DFT results

crystal & functional & remark & binding energy [meV/Å²] & spacing [Å] & interface dipole [eV] \\
\hline
WS₂/GeBi₂Te₄ heterobilayer & r²SCAN+rVV10 & - & 15.8 & 3.52 & 0.0456 \\
PtSeS on Mo0.75W0.25Te2 & r²SCAN+rVV10 & - & 16.1 & 3.58 & 0.215 \\
MoSi2N4 on BiTeI & r²SCAN+rVV10 & - & 14.2 & 3.51 & -0.0789 \\
BiTeCl/HfSeS heterobilayer & r²SCAN+rVV10 & - & 10.6 & 3.25 & -0.0300 \\
HfSe₂/MoTeSe heterobilayer & r²SCAN+rVV10 & - & 15.5 & 3.50 & 0.0218 \\
PbFI/InSe heterobilayer & r²SCAN+rVV10 & - & 10.3 & 3.63 & -0.0538 \\
MoSTe/ZrS₂ heterobilayer & r²SCAN+rVV10 & unreliable, as it has next to no gap & 16.5 & 3.60 & -0.576 \\
PtSTe on MoO3 & r²SCAN+rVV10 & unreliable, as it has next to no gap & 16.3 & 3.12 & -2.17 \\
Sb2Te3 on BiOBr & r²SCAN+rVV10 & - & 12.2 & 3.59 & 0.0362 \\
InOBr/PtSeS heterobilayer & r²SCAN+rVV10 & - & 11.3 & 3.37 & -0.0455 \\
HfNI/Bi₂Te₃ heterobilayer & r²SCAN+rVV10 & - & 14.1 & 3.74 & -0.107 \\
MoₓW₁₋ₓSe₂ (x = 0.75)/WSe₂ heterobilayer & r²SCAN+rVV10 & - & 17.4 & 3.54 & 0.0367 \\
BN/BiITe heterobilayer & r²SCAN+rVV10 & - & 13.1 & 3.61 & -0.162 \\
SnO/MgAl₂Se₄ heterobilayer & r²SCAN+rVV10 & - & 9.89 & 4.00 & 0.0560 \\
MoS₂/BiTeBr heterobilayer & r²SCAN+rVV10 & - & 12.8 & 3.37 & 0.0213 \\
PtTeS/MoS₂ heterobilayer & r²SCAN+rVV10 & - & 16.2 & 3.38 & 0.0879 \\
HfNBr/PtSeS heterobilayer & r²SCAN+rVV10 & - & 14.0 & 3.44 & -0.125 \\
ZrS₂/GaSe heterobilayer & r²SCAN+rVV10 & - & 13.0 & 3.45 & 0.101 \\
MoSeTe/WTe₂ heterobilayer & r²SCAN+rVV10 & - & 17.3 & 3.92 & -0.0161 \\
CdI₂/CdPSe₃ heterobilayer & r²SCAN+rVV10 & - & 10.6 & 3.71 & -0.0332 \\
LaOCl/ZrS₃ heterobilayer & r²SCAN+rVV10 & - & 12.6 & 3.33 & -0.0254 \\
GeBi₂Te₄/PtS₂ heterobilayer & r²SCAN+rVV10 & - & 14.8 & 3.44 & -0.173 \\
CaFI on HfNI & r²SCAN+rVV10 & - & 11.9 & 3.84 & -0.000510 \\
PtTe2 on WTe2 & r²SCAN+rVV10 & - & 15.7 & 3.85 & 0.136 \\
BiOCl on PtSeTe & r²SCAN+rVV10 & - & 12.4 & 3.59 & -0.000442 \\
CdI₂/PtTeS heterobilayer & r²SCAN+rVV10 & - & 11.8 & 3.52 & -0.213 \\
ZrS₃/WSe₂ heterobilayer & r²SCAN+rVV10 & - & 17.3 & 3.48 & 0.0101 \\
MgBr₂/PtS₂ heterobilayer & r²SCAN+rVV10 & - & 11.1 & 3.50 & -0.105 \\
CaFI/GaS heterobilayer & r²SCAN+rVV10 & - & 10.5 & 3.80 & -0.0231 \\
Bi₂Te₃/BiOBr heterobilayer & r²SCAN+rVV10 & - & 11.8 & 3.59 & 0.0548 \\
PbFI on MoTeS & r²SCAN+rVV10 & - & 13.0 & 3.59 & -0.126 \\
MoTe₂/PbI₂ heterobilayer & r²SCAN+rVV10 & - & 11.6 & 3.86 & 0.0371 \\